Simulation summary

Compound & Functional & Result \\
\hline
hexagonal Ta5N6(10-10)/orthorhombic Ca3VN3(100) interface & r²SCAN+rVV10 & shortest nearest-neighbor distance across the interface 2.10 angstrom; dipole potential step across the interface 2.01 eV \\
hexagonal Ru(0001)/perovskite GdGaO3(110) interface & r²SCAN+rVV10 & shortest nearest-neighbor distance across the interface 2.09 angstrom; dipole potential step across the interface 0.244 eV \\
Fm-3m Ag(110) on R-3m Ba2PCl(0001), fit 2 & r²SCAN+rVV10 & shortest nearest-neighbor distance across the interface 2.56 angstrom; dipole potential step across the interface 0.396 eV \\
P63/mcm Sc5Ge3(0001) on R-3m Bi2Se3(0001) & r²SCAN+rVV10 & shortest nearest-neighbor distance across the interface 2.59 angstrom; dipole potential step across the interface -2.69 eV \\
cubic Nb3Sn(110)/orthorhombic FeP2(010) interface & r²SCAN+rVV10 & shortest nearest-neighbor distance across the interface 2.32 angstrom; dipole potential step across the interface -1.49 eV \\
HfO2(011) [Pbca]/trigonal SiO2(10-10) interface, fit 2 & r²SCAN+rVV10 & shortest nearest-neighbor distance across the interface 1.64 angstrom \\
Fm-3m Cu(111) on Fm-3m Xe(111) & r²SCAN+rVV10 & shortest nearest-neighbor distance across the interface 3.47 angstrom; dipole potential step across the interface 0.798 eV \\
fcc Au(111)/trigonal CaO2H2(0001) interface & r²SCAN+rVV10 & shortest nearest-neighbor distance across the interface 2.35 angstrom; dipole potential step across the interface 0.924 eV \\